DFT results

When In₂GaYN₄ (indium gallium yttrium nitride) (P3m1) is calculated with PBEsol, the hole mass (harmonic mean over directions) is 0.337 m_e.
When GaAl₂As₃ (gallium aluminum arsenide) (Imm2) (-3.6% strain along [100], no Poisson relaxation) is calculated with PBEsol, the hole mass (harmonic mean over directions) is 0.195 m_e, the energy relative to the unstrained cell is 13.19 meV/atom and the uniaxial stress, positive in tension is -5.225 GPa.
When cubic BaCl₂ (Fm3̄m) is calculated with LDA, the hole mass (harmonic mean over directions) is 1.035 m_e.
When Hf₃ZrSe₈ (hafnium zirconium selenide) (P4̄2m) is calculated with PBEsol (remark: doubtful), the hole mass (harmonic mean over directions) is 0.643 m_e.
We ran mBJ on PbZnO₂ (lead zinc oxide) (P4mm) (remark: doubtful) and found that its hole mass (harmonic mean over directions) is 0.942 m_e.
We ran PBEsol on MgZnSiGeO₆ (R3) (under biaxial strain of -1.5% in the (0001) plane) (remark: doubtful) and found that its hole mass (harmonic mean over directions) is 1.950 m_e.
We ran r2SCAN on a sheet of PbHgSe2 (-0.75% biaxial strain in its plane) and found that its hole mass (harmonic mean over directions) is 0.126 m_e, its energy relative to the unstrained cell is 1.007 meV/atom and its mean in-plane stress, positive in tension is -0.502 N/m.
We ran r2SCAN on Li₂SO₄ (Fddd) (remark: doubtful) and found that its hole mass (harmonic mean over directions) is 4.564 m_e.
We ran LDA on Sn₂S₃Se (Imm2) (uniaxially strained by +2.4% along [100]) (remark: doubtful) and found that its hole mass (harmonic mean over directions) is 1.020 m_e.
We ran PBEsol on ZnIn₂O₄ (zinc indium oxide) (Pnma) (uniaxially strained by -2.4% along [100]) and found that its hole mass (harmonic mean over directions) is 1.759 m_e, its energy relative to the unstrained cell is 3.921 meV/atom and its uniaxial stress, positive in tension is -3.861 GPa.
When Zn₅SeTe₄ (Imm2) is calculated with r2SCAN, the hole mass (harmonic mean over directions) is 0.253 m_e.
When LuNaSSe (I41md) (+1.5% uniaxial strain along [110]) is calculated with PBE, the hole mass (harmonic mean over directions) is 0.431 m_e, the energy relative to the unstrained cell is 1.330 meV/atom and the uniaxial stress, positive in tension is 1.232 GPa.
We ran LDA on Mg4Zn3O7 (R-3m) (+0.75% uniaxial strain along [0001]) and found that its hole mass (harmonic mean over directions) is 1.178 m_e.
We ran PBEsol on Al₂B₃N₅ (R3m) (uniaxially strained by -1.5% along [0001]) and found that its hole mass (harmonic mean over directions) is 1.074 m_e, its energy relative to the unstrained cell is 4.055 meV/atom and its uniaxial stress, positive in tension is -11.10 GPa.
When CsSrCl3 (Cm) is calculated with PBEsol (remark: doubtful), the hole mass (harmonic mean over directions) is 2.132 m_e.
When Sr₂ScNbO₆ (strontium scandium niobium oxide) (P4/mmm) is calculated with rSCAN (remark: doubtful), the hole mass (harmonic mean over directions) is 1.476 m_e.
We ran PBE on h-BN (P63/mmc) (-1.6% uniaxial strain along [11-20]) (remark: doubtful: the cell may not be fully relaxed) and found that its hole mass (harmonic mean over directions) is 0.944 m_e.
When Sn3SSe5 (P3m1) (-1.5% uniaxial strain along [0001]) is calculated with LDA (remark: doubtful: the gap is so narrow that the bands may be inverted), the hole mass (harmonic mean over directions) is 0.439 m_e.
We ran r2SCAN on cubic GaAs (under +4.5% shear between [110] and [001]) and found that its hole mass (harmonic mean over directions) is 0.121 m_e, its energy relative to the unstrained cell is 8.090 meV/atom and its shear stress is 2.638 GPa. As measured, unstrained GaAs (F-43m) has a hole mass of 0.5 m_e (averaged).
When BaSrTiZrO₆ (F4̄3m) is calculated with PBEsol (remark: doubtful), the hole mass (harmonic mean over directions) is 1.168 m_e.
We ran r2SCAN+rVV10 on SnMoS4 (P-6m2) (remark: doubtful: the gap is so narrow that the bands may be inverted) and found that its hole mass (harmonic mean over directions) is 0.940 m_e.
We ran PBE on Ca2TiSnO6 (R3m) and found that its hole mass (harmonic mean over directions) is 1.256 m_e.
When Ga₃AlN₄ (gallium aluminum nitride) (Cm) (under biaxial strain of +3% in the (100) plane, other dimensions fixed) is calculated with PBE, the hole mass (harmonic mean over directions) is 0.418 m_e, the energy relative to the unstrained cell is 26.58 meV/atom and the mean in-plane stress, positive in tension is 11.71 GPa.
We ran GLLB-SC on Cd₂MgS₃ (cadmium magnesium sulfide) (P3m1) (under biaxial strain of +3.6% in the (0001) plane) and found that its hole mass (harmonic mean over directions) is 0.605 m_e.
We ran rev-vdW-DF2 on InGaSe₂ (indium gallium selenide) (P3m1) (remark: doubtful: the gap is so narrow that the bands may be inverted) and found that its hole mass (harmonic mean over directions) is 0.097 m_e.
We ran PBE+D4 on AgHF2 (R-3m) (remark: doubtful) and found that its hole mass (harmonic mean over directions) is 5.040 m_e.
We ran GFN1-xTB (tight binding) on Mo4SSe7 (Pm) (-1.5% biaxial strain in the (001) plane) (remark: doubtful: it relaxed to a cell whose proportions differ from the given one's by over 8%) and found that its hole mass (harmonic mean over directions) is 1.331 m_e, its energy relative to the unstrained cell is 4.459 meV/atom and its mean in-plane stress, positive in tension is -2.455 GPa.
We ran PBE on Mg₃Cd₂O₅ (magnesium cadmium oxide) (I4/mmm) (under biaxial strain of +2.4% in the (100) plane, other dimensions fixed) (remark: doubtful) and found that its hole mass (harmonic mean over directions) is 0.704 m_e.
When TiO2 (P21/c) (on the lattice of HfO2) is calculated with PBEsol (remark: doubtful: a control may not isolate what it is meant to, or may not be quite as described), the hole mass (harmonic mean over directions) is 1.885 m_e. Measurements on unstrained TiO2 (anatase, I41/amd) find a hole mass of 0.8 m_e (298 K).
When macedonite (PbTiO₃) (uniaxially strained by +1.6% along [110]) is calculated with PBEsol, the hole mass (harmonic mean over directions) is 0.472 m_e, the energy relative to the unstrained cell is 1.798 meV/atom and the uniaxial stress, positive in tension is 2.853 GPa.
When Sr₂SeSO₂ (Cc) (under biaxial strain of +2% in the (001) plane) is calculated with PBE+D4 (remark: doubtful), the hole mass (harmonic mean over directions) is 1.936 m_e.
When Ge₂SSe (P2₁/c) is calculated with GLLB-SC, the hole mass (harmonic mean over directions) is 1.074 m_e.